Calculated properties

- SiH$_3$F (P2$_1$/c, No. 14): HSE06+D3 lattice constant a 4.528 Å, lattice parameter b 7.813 Å, c-axis lattice parameter 8.576 Å, crystal density 1.220 g cm⁻³, average nearest-neighbor distance ⟨d$_{NN}$⟩ 1.504 Å, cell angle beta (conventional cell) 115.9 deg
- LuSe$_5$ (lutetium selenide) (Cmcm, No. 63), -1.5% biaxial strain parallel to (010): r2SCAN+D3(BJ) lattice constant a 3.801 Å, lattice parameter b 14.95 Å, c-axis lattice parameter 11.01 Å, crystal density 6.048 g cm⁻³, average nearest-neighbor distance ⟨d$_{NN}$⟩ 2.595 Å, distance from selenium to the closest atom in its first coordination shell 2.409 Å
- In5AlGa2PAs7 (Pm), -3% biaxial strain in the (100) plane: HSE06 lattice constant a 8.531 Å, lattice parameter b 4.056 Å, c-axis lattice parameter 11.51 Å, crystal density 5.406 g cm⁻³, average nearest-neighbor distance ⟨d$_{NN}$⟩ 2.503 Å, distance from gallium to the closest atom in its first coordination shell 2.428 Å
- Au3In4 (C2/m): GGA-PBEsol lattice constant a 7.544 Å, lattice parameter b 4.428 Å, c-axis lattice parameter 9.738 Å, crystal density 11.09 g cm⁻³, average nearest-neighbor distance ⟨d$_{NN}$⟩ 2.778 Å, cell angle beta (conventional cell) 104.8 deg
- In5P4Sb (I-4m2), -1.5% uniaxial strain along [001]: r²SCAN lattice constant a 4.293 Å, c-axis lattice parameter 29.67 Å, crystal density 4.979 g cm⁻³, average nearest-neighbor distance ⟨d$_{NN}$⟩ 2.592 Å, distance from antimony to the closest atom in its first coordination shell 2.764 Å, maximum first-shell bond length around antimony 2.764 Å
- Cu$_2$HgSiS$_4$ (I$\bar{4}$2m, No. 121), at p = 6 GPa: HSE06 lattice constant a 5.369 Å, c-axis lattice parameter 10.12 Å, crystal density 5.512 g cm⁻³, average nearest-neighbor distance ⟨d$_{NN}$⟩ 2.200 Å, distance from mercury to the closest atom in its first coordination shell 2.514 Å, maximum first-shell bond length around mercury 2.514 Å [experiment: Cu2HgSiS4 (wurtz-stannite, Pmn21) at ambient pressure: density = 5.218 g/cm³ (300 K, X-ray)]
- Hf$_2$Ti$_2$SnS$_{10}$ (hafnium titanium tin sulfide) (C2/m, No. 12), +0.8% biaxial strain parallel to (100): r2SCAN+D3(BJ) lattice constant a 21.79 Å, lattice parameter b 3.576 Å, c-axis lattice parameter 8.537 Å, crystal density 4.604 g cm⁻³, average nearest-neighbor distance ⟨d$_{NN}$⟩ 2.464 Å, distance from titanium to the closest atom in its first coordination shell 2.391 Å
- intermetallic Ru$_6$PtNi$_2$ (P$\bar{3}$m1, No. 164), at p = 6 GPa: r²SCAN lattice constant a 2.650 Å, c-axis lattice parameter 19.18 Å, crystal density 13.08 g cm⁻³, average nearest-neighbor distance ⟨d$_{NN}$⟩ 2.582 Å, distance from ruthenium to the closest atom in its first coordination shell 2.572 Å, maximum first-shell bond length around ruthenium 2.778 Å
- ZnIn$_3$AsSe$_4$ (P1, No. 1): HSE06 lattice constant a 5.886 Å, lattice parameter b 7.177 Å, c-axis lattice parameter 7.211 Å, crystal density 5.235 g cm⁻³, average nearest-neighbor distance ⟨d$_{NN}$⟩ 2.541 Å
- Fe$_2$Co$_2$Al$_3$Si (iron cobalt aluminum silicide) (P4/mmm, No. 123), ordering with P4/mmm symmetry, 8% of pairs unlike: GGA-PBEsol lattice constant a 2.809 Å, c-axis lattice parameter 22.46 Å, crystal density 6.346 g cm⁻³, average nearest-neighbor distance ⟨d$_{NN}$⟩ 2.406 Å
- Y3Zn2Ga (P-3m1), +1.6% biaxial strain in the (0001) plane: r²SCAN lattice constant a 5.123 Å, c-axis lattice parameter 6.146 Å, crystal density 5.555 g cm⁻³, average nearest-neighbor distance ⟨d$_{NN}$⟩ 3.022 Å, distance from yttrium to the closest atom in its first coordination shell 2.997 Å, maximum first-shell bond length around yttrium 3.604 Å
- SrLaAgSe$_3$ (strontium lanthanum silver selenide) (C2/m, No. 12), -0.75% biaxial strain parallel to (010): HSE06 lattice constant a 18.68 Å, lattice parameter b 4.270 Å, c-axis lattice parameter 8.654 Å, crystal density 5.669 g cm⁻³, average nearest-neighbor distance ⟨d$_{NN}$⟩ 2.883 Å, distance from silver to the closest atom in its first coordination shell 2.680 Å
- Rb$_2$KAg$_3$Sb$_2$ (rubidium potassium silver antimonide) (R$\bar{3}$m, No. 166), -2% biaxial strain parallel to (10$\bar{1}$0): r²SCAN lattice constant a 6.452 Å, c-axis lattice parameter 22.46 Å, crystal density 4.901 g cm⁻³, average nearest-neighbor distance ⟨d$_{NN}$⟩ 3.086 Å, distance from rubidium to the closest atom in its first coordination shell 3.580 Å, maximum first-shell bond length around rubidium 4.133 Å
- Co$_5$Al$_4$Si (cobalt aluminum silicide) (P4/mmm, No. 123): GGA-PBEsol lattice constant a 2.804 Å, c-axis lattice parameter 14.11 Å, crystal density 6.450 g cm⁻³, average nearest-neighbor distance ⟨d$_{NN}$⟩ 2.414 Å
- Sr$_6$In$_2$O (strontium indium oxide) (Fm$\bar{3}$m, No. 225), +1% uniaxial deformation along [111]: r²SCAN lattice constant a 10.70 Å, crystal density 4.182 g cm⁻³, average nearest-neighbor distance ⟨d$_{NN}$⟩ 2.843 Å, distance from strontium to the closest atom in its first coordination shell 2.578 Å, maximum first-shell bond length around strontium 2.578 Å, average strain perpendicular to the loading direction -0.175 %
- ordered Sn$_{0.6}$Si$_{0.4}$ (R$\bar{3}$m, No. 166): r²SCAN lattice constant a 4.327 Å, c-axis lattice parameter 53.11 Å, crystal density 4.769 g cm⁻³, average nearest-neighbor distance ⟨d$_{NN}$⟩ 2.560 Å, distance from silicon to the closest atom in its first coordination shell 2.349 Å, maximum first-shell bond length around silicon 2.636 Å